Sn2VS2Se4 in Cm
functional: rVV10
magnetic moment per atom: 0.09 μB per atom

Zn5Mn2 in C2/c, (110) surface plane, 8.6 Å film
functional: HSE06
remark: not the ground state
magnetic moment per atom: 1.21 μB per atom

FeNb2 in I4/mcm, (100) surface plane, 6.0 Å film
functional: r2SCAN
magnetic moment per atom: 0.73 μB per atom

PdCo6 in R-3m, (11-20) surface plane, 3.8 Å film
functional: PBEsol
magnetic moment per atom: 1.62 μB per atom

MnCr2TeO8 in Cmmm
functional: MS0
remark: not the ground state
magnetic moment per atom: 0.75 μB per atom

In5PdDy3 in P-62m
functional: HSE06
magnetic moment per atom: 1.72 μB per atom

VLa2MgO6 in R-3, (11-20) surface plane, 8.3 Å film
functional: HISS
magnetic moment per atom: 0.10 μB per atom

Pd2NpGe2 in I4/mmm, (100) surface plane, 8.2 Å film
functional: PBEsol
magnetic moment per atom: 0.87 μB per atom